{"formula": "CdSrCs2Cl6", "sg": "Fm-3m, no. 225", "case": "(110) biaxial strain, ε = +1.6%", "xc": "mBEEF", "volume per atom [Å³ per atom]": 34.1}